[DFT (LDA)] MoO6SiSn (R3): magnetic moment = 0.2 μ_B/atom
[DFT-PBEsol] GeSi (P3m1), under biaxial strain of +2.4% in the (0001) plane: calculated direct band gap = 0.263 eV